Simulation summary

beta-sodium disulfide was studied in DFT-r2SCAN, where its average net Bader charge per Na atom equals 0.86 e and its average net Bader charge per S atom equals -0.86 e.
MnGa3 (Pnma) was studied in DFT-r2SCAN, where its G equals 50.7 GPa, its Young's modulus (Y) equals 121 GPa, its Poisson ratio (ν) equals 0.19, its ρ equals 6.92 g/cc, its K equals 64.5 GPa and its AU equals 0.46.
Within r²SCAN+rVV10, Y6CoTe2 (Amm2) is found to have a formation energy from the elements of -0.73 eV atom⁻¹.
Within DFT-r2SCAN, CuCo4FeSe8 (F-43m) is found to have a CBM effective mass of 5.60 m₀.
Within DFT-r2SCAN, CaGe(BO3)2 (R-3) is found to have a CBM effective mass of 1.30 m₀.
Within r²SCAN+rVV10, Cs2Rb3Br3F2 (I4/mmm) is found to have an effective hole mass parallel to the ab plane of 4.2 m₀ and a hole mass parallel to the c-axis of 48 m₀.
Within r²SCAN+rVV10, K4BeP2 (R-3m) is found to have an effective mass of electrons in the (001) plane of 0.33 m₀ and an effective mass of electrons along the crystallographic c axis of 0.35 m₀.
ScNi6Si6 (P6/mmm) was studied in DFT-r2SCAN, where its λ_dip (reflectance) equals 480 nm and its reflectance at the dip equals 41 %.
RbZnPS4 (P2_1/m) was studied in r²SCAN+rVV10, where its computed E_gap equals 2.45 eV.
Ac3ScP2N6 (P-3m1) was studied in r²SCAN shifted to the HSE06 gap, where its refractive index at 589 nm (E ⊥ c) equals 2.98 and its refractive index nc at 589 nm equals 2.95.
Within DFT-r2SCAN, CrCo2ZnC (P4/mmm) is found to have a Vzz(C) of -0.67 ×10²¹ V/m² and a η of the EFG at C of 0.00.
Within DFT-r2SCAN, La11Ni4Ge6 (C2/m) is found to have a number of electrons in occupied 4s states per Ge atom of 1.4, an occupied Ge 4s band center relative to the Fermi level of -7.90 eV, a number of electrons in occupied 4p states per Ge atom of 3.1 and an occupied Ge 4p band center relative to the Fermi level of -1.68 eV.
Within DFT-r2SCAN, Sc5Zr5Bi6 (Amm2) is found to have a number of electrons in occupied 3d states per Sc atom of 1.9, an occupied Sc 3d band center relative to the Fermi level of -1.58 eV, a number of electrons in occupied 4d states per Zr atom of 3.3, an occupied Zr 4d band center relative to the Fermi level of -1.84 eV, a number of electrons in occupied 6s states per Bi atom of 1.6 and an occupied Bi 6s band center relative to the Fermi level of -11.85 eV.
Within DFT-r2SCAN, Ba4InSn3 (Pmm2) is found to have a real permittivity ε′ at 633 nm of 8.3 and an imaginary dielectric function ε2(633 nm) of 15.
Pt8As (I4/mmm) was studied in DFT-r2SCAN, where its real permittivity ε′ at 633 nm equals -21 and its imaginary dielectric function ε2(633 nm) equals 37.
CaVSi2O7 (C2) was studied in r²SCAN+U, where its bandgap pressure coefficient αP equals 4.8 meV/GPa, its computed volume deformation potential of the band gap aV equals -0.75 eV, its computed rate of change of the minimum vertical gap with the natural logarithm of volume equals -0.71 eV, its d(log moment)/d(log volume) equals 0.44 and its K equals 155 GPa.
CaAg2Sn (Fm-3m) was studied in DFT-r2SCAN, where its number of electrons in occupied 4d states per Ag atom equals 9.9, its occupied Ag 4d band center relative to the Fermi level equals -5.21 eV, its number of electrons in occupied 5s states per Sn atom equals 1.6, its occupied Sn 5s band center relative to the Fermi level equals -7.55 eV, its number of electrons in occupied 5p states per Sn atom equals 3.8 and its occupied Sn 5p band center relative to the Fermi level equals -2.58 eV.
Within r²SCAN+U+rVV10 shifted to the HSE06 gap, CsTlCoBr4 (P21/m) is found to have an optical absorption edge at 1 μm⁻¹ (direct transitions only) of 3.86 eV, a computed excess of the optical onset over the energy gap of 0.21 eV, an optical absorption edge at 10 μm⁻¹ (direct transitions only) of 4.76 eV, a direct-transition absorption coefficient α(589 nm) of 0.00 per μm and a photovoltaic efficiency limit of a 0.5 μm film from direct optical transitions of 0.2 %.
KSrVSe4 (P21/m) was studied in r²SCAN+rVV10, where its volume per atom equals 29.0 A^3/atom.
SrIn2Ga2 (I4/mmm) was studied in DFT-r2SCAN, where its plasma energy equals 4.38 eV, its root mean square (RMS) electron velocity on the Fermi surface equals 9.26 ×10⁵ m/s, its resistivity–mean free path product (ρλ) equals 25.5 ×10⁻¹⁶ Ω m², its ħω_p,min equals 3.00 eV, its maximum plasma frequency equals 4.93 eV and its ρλ along the most favorable axis equals 20.9 ×10⁻¹⁶ Ω m².
TiRuCl6 (P31m) was studied in r²SCAN+U+rVV10, where its electron density-of-states effective mass equals 6.4 m₀, its Nc at 300 K equals 4e+20 per cm³, its energy offset of the second conduction band from the first equals 0.00 eV, its hole mass equals 15 m₀, its hole DOS mass mdh equals 26 m₀ and its effective density of states at the valence band edge at 300 K equals 3.4e+21 per cm³.
Within DFT-r2SCAN, CaRh6Ge4 (P-6m2) is found to have an average net Bader charge per Ca atom of 1.42 e, an average net Bader charge per Rh atom of -0.43 e and an average net Bader charge per Ge atom of 0.30 e.
PbAc2Br8 (C2/m) was studied in DFT-HSE06, where its computed minimum vertical gap between the valence and conduction bands equals 4.06 eV, its computed band-gap energy (incl. SOC) equals 3.44 eV and its computed minimum direct band gap with spin-orbit coupling equals 3.48 eV.
Within r²SCAN+rVV10, C16H24Mn2N2O10 (P-1) is found to have a number of electrons in occupied 2p states per N atom of 2.9, a centre of gravity of the occupied N 2p states with respect to the top of the valence band of -6.25 eV, a number of electrons in occupied 1s states per H atom of 0.6, a centre of gravity of the occupied H 1s states with respect to the top of the valence band of -6.61 eV, a number of electrons in occupied 3d states per Mn atom of 5.2 and a centre of gravity of the occupied Mn 3d states with respect to the top of the valence band of -2.27 eV.
Within r²SCAN+rVV10, barium zirconium sulfide (Pm-3m) is found to have a Pugh's ductility index (B/G) of 1.82, a vl of 5.70 km/s, a shear wave velocity of 3.21 km/s, a Debye-averaged speed of sound of 3.57 km/s, a Debye temperature θD of 363 K and a minimum lattice thermal conductivity of 0.78 W/m-K.
Chevrel phase TbMo6Se8 was studied in DFT-r2SCAN, where its elastic stiffness C15 equals 1.9 GPa.
Mg6Cu2In (Immm) was studied in DFT-r2SCAN, where its formation energy from the elements equals -0.08 eV atom⁻¹.
Within DFT-r2SCAN, ScHSe (P-6m2) is found to have an effective hole mass parallel to the ab plane of 0.11 m₀ and a hole mass parallel to the c-axis of 0.86 m₀.
V4Ru5Ge (P4/mmm) was studied in DFT-r2SCAN, where its ρλ along the worst axis equals 29.0 ×10⁻¹⁶ Ω m² and its degree of spin polarization of the current equals 29 %.
Within r²SCAN+rVV10, Cs2CaZnBi2 (Ibam) is found to have an energy above the ground-state hull of 28 meV per atom, an atomisation energy per atom of 2.38 eV atom⁻¹, a ρ of 5.57 g/cc and a formation energy per atom including spin-orbit coupling of -0.611 eV atom⁻¹.
SrCe(PO4)2 (C2/m) was studied in r²SCAN shifted to the HSE06 gap, where its nb(589 nm) equals 1.83, its refractive index for 589 nm light polarised at an angle of 21° to the a-axis equals 1.85 and its n(589 nm) at 23° from c equals 1.90.
Within DFT-r2SCAN, Sr2PtCu3As4 (P-4m2) is found to have a real permittivity ε′ at 633 nm of -1.1 and an imaginary dielectric function ε2(633 nm) of 6.1.